We ran HSE06 on Al4InAs3Sb2(010) surface (Cm) (8.4 Å film) and found that its theoretical minimum vertical band gap is 1.838 eV.
We ran LDA on Sn2Mo (I4/mcm) and found that its electronic density of states near the Fermi level (within about 0.4 eV) is 0.444 states/eV per atom.
When a neutral Na vacancy (site 1 of 2) in NaPd3Si2 (Imm2) (36-atom cell, from the pure elements) is calculated with r2SCAN+SOC (remark: doubtful: it includes the strain energy of another functional's geometry), the defect formation enthalpy ΔHf is 1.7 eV.
When AgW3(010) surface (Immm) (6.6 Å film) is calculated with PBEsol, the vacuum work function is 5.1 eV.
We ran r2SCAN on CoRh2W(100) surface (Ama2) (8.5 Å film) and found that its magnetic moment is 0.3 μB/atom.
When a neutral potassium-site vacancy (V_{K}) in IrPbKH6 (P3m1) (72-atom cell, from the pure elements) is calculated with HSE06 (remark: doubtful: it includes the strain energy of another functional's geometry), the defect formation enthalpy ΔHf is 3.0 eV.
We ran PBEsol on BaB6 (Pm-3m) and found that its theoretical gap between the highest occupied and lowest unoccupied levels is 0.000 eV.
When a neutral hafnium-site vacancy (V_{Hf}) in TaHfK2O6 (Fm-3m) (40-atom cell, from the pure elements) is calculated with HSE06 (remark: doubtful: it includes the strain energy of another functional's geometry), the defect formation enthalpy ΔHf is 21.8 eV.
When Lu substituting for Sc (next to 4 Cu, 7 Ga and 4 Sc) in Sc3Cu2Ga3 (Cmcm) (1 in 18) is calculated with vdW-DF-cx (remark: doubtful: it includes the strain energy of another functional's geometry), the ΔE_sub is 0.0 eV.
We ran HSE06 on PtFeTi2Sb2 (I-42d) and found that its theoretical bandgap is 1.6 eV.
We ran r2SCAN+D3(BJ) on a sheet of AgP2VS6 (P2/c) (1 layer) (remark: not the ground state) and found that its magnetic moment is 0.2 μB/atom.
We ran HSE06 on substitutional B on the Zn site in Sc2ZnSnN4 (Pm, no. 6) (1 out of 4) and found that its theoretical max. energy gap near EF is 1.736 eV and its theoretical gap between the highest occupied and lowest unoccupied levels is 0.000 eV.
When the (010) surface of Cd3ZnS3Te (Cm) (10.3 Å film) is calculated with LDA, the E_vac − E_CBM is 4.3 eV.
We ran AM05 on Ge4C(110) surface (C2/m) (10.8 Å film) (remark: doubtful) and found that its vacuum work function is 4.2 eV.
When a neutral strontium-site vacancy (V_{Sr}) in RuSr3O6 (R-3) (40-atom cell, from the pure elements) is calculated with r2SCAN, the defect formation enthalpy ΔHf is 7.5 eV.
When substitutional aluminum on the silicon site (Al_{Si}) in Cr5BSi3 (P63/mcm) (1 in 12) is calculated with PBEsol+DMFT, the largest persistent d-electron local moment in the paramagnet is 0.521 μ_B and the largest equal-time local magnetic moment of any d shell is 1.956 μ_B.
We ran r2SCAN+SOC on Ta substituting for Nb (site 4 of 4) in Nb15Rh (Pm-3m) (1 in 30) and found that its electronic density of states near the Fermi level (within about 0.4 eV) is 1.116 states/eV per atom.
We ran DD-PBE0 on substitutional silver on the lead site (Ag_{Pb}) in PbNa2I4 (Cmmm) (1 in 4) and found that its theoretical max. energy gap near EF is 2.947 eV, its theoretical gap between the highest occupied and lowest unoccupied levels is 0.994 eV, its M_tot per cell is 1 μ_B and its maximum site-projected spin moment is 0.209 μ_B.
When Ir3Ba2O9 (I23) is calculated with optPBE-vdW, the electronic density of states near the Fermi level (within about 0.4 eV) is 0.629 states/eV per atom.
When neutral antisite titanium on the ruthenium sublattice (Ti_{Ru}) (next to 4 Al, 1 Nb and 3 Ti) in Al3Ru6NbTi2 (C2/m) (24-atom cell, from the pure elements) is calculated with r2SCAN, the defect formation enthalpy ΔHf is 0.8 eV.
When Mo4W3Nb2(10-10) surface (P-3m1) (7.7 Å film) is calculated with HSE06, the electronic density of states near the Fermi level (within about 0.2 eV) is 0.571 states/eV per atom.
When oP10-FeB4 is calculated with LDA, the electronic density of states near the Fermi level (within about 0.4 eV) is 0.362 states/eV per atom.
When TiAl2PbO6(001) surface (C2/c) (5.5 Å film) is calculated with HSEsol+SOC, the E_vac − E_CBM is 2.6 eV.
When the (100) surface of Hf2Ni2Au (P4/mbm) (3.5 Å film) is calculated with r2SCAN, the electronic density of states near the Fermi level (within about 0.2 eV) is 0.769 states/eV per atom.
We ran rev-vdW-DF2 on substitutional zinc on the arsenic site (Zn_{As}) (6-fold site) in monoclinic As2Te3 (1 in 12) (remark: doubtful) and found that its ΔE_sub is 0.0 eV.
We ran PBEsol+SOC on the (10-11) surface of Zr6Fe7 (R-3m) (4.2 Å film) and found that its electronic density of states near the Fermi level (within about 0.2 eV) is 1.378 states/eV per atom, its maximum site-projected spin moment is 2.302 μ_B and its maximum magnitude of the site-projected orbital moment is 0.061 μ_B.
We ran r2SCAN+D3(BJ) on a free-standing 2D crystal of MgCaSbI (R-3m) (2 layers) and found that its cleaving energy is 0.2 J m⁻².
We ran PBEsol on neutral antisite sulfur on the tellurium sublattice (S_{Te}) (site 4 of 4) in a sheet of Ga6Te4SeS (60-atom cell) (remark: doubtful) and found that its ionization potential (IP) is 5.3 eV.
We ran GAM on FeZrSb(10-10) surface (P63mc) (11.2 Å film) and found that its magnetic moment is 0.6 μB/atom.
When Ni5Pt2Fe2(001) surface (C2/m) (6.2 Å film) is calculated with PBEsol, the vacuum work function is 5.2 eV.
When Zn substituting for Al (site 3 of 4) in NbMoCoAl9 (P312) (1 in 27) is calculated with mBEEF, the electronic density of states near the Fermi level (within about 0.4 eV) is 0.613 states/eV per atom.
When Zn2MoTa2 (P4/mbm) is calculated with PBEsol, the V/N is 15 Å3/atom.